Calculated properties

At the DFT-r2SCAN level, HfTa2TiO8 in P2/m, #10 (at 2.5 GPa) shows a volume of 12 Å³ per atom.

According to r²SCAN+D3(BJ), ordered SnS1.5Se0.5 in P3m1, #156 (+3% biaxial strain in the (0001) plane, other dimensions held) (remark: doubtful) has a hole mass (harmonic mean over directions) of 0.585 m_e.